Computed values

Formula  Space group  System  Theory  Remark  Result
In₅Al₃P₄Sb₄  R3m  (0001)-plane biaxial strain: +0.8%  LDA  -  theoretical band gap 0.00 eV
Zr2MnCu  Immm  -1.5% biaxial strain in the (001) plane  SG4  -  theoretical band gap 0.00 eV
Y₄PtAl₃  Pmm2  (010)-plane biaxial strain: -1.5%  TM  -  density of electronic states g(E) within roughly 0.2 eV on either side of the Fermi level 0.807 states/eV per atom
WV2S2Se4  P3m1  +4.5% shear strain between [11-20] and [1-100]  LDA  -  density of electronic states g(E) within roughly 0.2 eV on either side of the Fermi level 0.370 states/eV per atom; spin polarisation in the vicinity of the Fermi level -12.25 %; largest local spin magnetic moment μ_spin 0.807 μB
HfTi₃C₂N₂  Pmmm  -  MACE-MPA-0 (machine-learned potential)  -  arithmetic mean of the Voigt and Reuss shear moduli 200.1 GPa; modulus of elasticity (Hill average) 485.0 GPa; Poisson's ratio (Voigt–Reuss–Hill average) 0.212; longitudinal acoustic velocity (polycrystalline average) 8.588 km/s; vt (polycrystal) 5.192 km/s; θD from the mean sound velocity 781.3 K
NbRh₂Fe  P4/mmm  -  HSE06  -  density of electronic states g(E) within roughly 0.2 eV on either side of the Fermi level 0.477 states/eV per atom; spin polarisation in the vicinity of the Fermi level -39.30 %; largest local spin magnetic moment μ_spin 3.390 μB
Ga₂Al₄P₅As  Cm  -  LDA  -  orientationally averaged effective hole mass (harmonic average) 0.302 mₑ
Mn₃PbGe₂  P6/mmm  -  HSE06  doubtful: it includes the strain energy of another functional's geometry  formation energy per atom 0.34 eV per atom
PrIrSi  P4/nmm  -  HISS  -  magnetic moment 0.75 μB per atom
Ga₅N₃Sb₂  R3m  -  PET-OMAD-S (machine-learned potential)  -  average volume per atom 16.5 A^3/atom
CoNiCu  P3m1  pressurized to 8 GPa  PBEsol  -  magnetic moment 0.68 μB per atom
Mg₂N  R3̄m  -  r2SCAN  doubtful: it includes the strain energy of another functional's geometry  formation energy per atom -0.61 eV per atom
InAl5As5Sb  Cm  -  PBEsol  -  formation energy per atom -0.32 eV per atom
Hf₄Rh₄Sb₃As  P4̄3m  -  PBEsol  -  single-crystal elastic constant C44 73.58 GPa; Poisson's ratio (Voigt–Reuss–Hill average) 0.313; longitudinal acoustic velocity (polycrystalline average) 4.764 km/s; vt (polycrystal) 2.484 km/s; θD from the mean sound velocity 307.0 K
Mn3Co2PtNi2  Fmm2  -  PBEsol  doubtful  cell parameter a 7.052 Å; cell length b 7.119 Å; c lattice constant 7.301 Å; ρ_calc 10.78 g/cm3; mean nearest-neighbour (NN) spacing 2.474 Å; shortest bond length from Pt to its first coordination sphere 2.506 Å
TiNbSe2Te2  P3m1  -  rev-vdW-DF2  -  density of electronic states g(E) within roughly 0.2 eV on either side of the Fermi level 0.615 states/eV per atom